[DFT-HSE06] Y2BrCl2 (C2/m, #12): calculated band gap = 1.22 eV
[DFT-HSE06] K2Pd3S4 (Fmmm, #69): calculated band gap = 1.94 eV
[DFT-r2SCAN] CaNiGe (Pnma), no spin: calculated band gap = 0.00 eV
[r2SCAN+rVV10] BiPtBr (P213): calculated band gap = 0.00 eV
[HSE06+D3] Bi2ZnTiO6 (Cm): calculated band gap = 2.74 eV
[DFT-HSE06] ZrBrCl (C2/m, #12): calculated band gap = 1.10 eV
[DFT-r2SCAN] YMnAl (R-3m, #166): calculated band gap = 0.00 eV
[HSEsol] CsNaPdAs2 (Cmcm, #63): calculated band gap = 1.41 eV
[DFT-HSE06] PbSc2O4 (Cmcm, #63): calculated band gap = 3.59 eV
[r2SCANh] RbKNb2O6 (P4/mmm, #123), no spin: calculated band gap = 2.67 eV
[DD-RSH-CAM with spin-orbit coupling] Ba3Si4H2 (P42/mnm, #136): calculated band gap = 1.24 eV
[DFT-HSE06] RbPbF3 (Pna21, #33): calculated band gap = 5.05 eV
[DFT-r2SCAN] Ti5Ni3 (P63/mcm, #193): calculated band gap = 0.00 eV
[DFT-HSE06] Zn2SiTe4 (I-4, #82): calculated band gap = 1.69 eV
[DFT-PBE] CsSb2F7 (C2/c): calculated band gap = 4.26 eV
[DFT-HSE06] NdIrP (I41md, #109) (remark: 4f levels left out): calculated band gap = 0.00 eV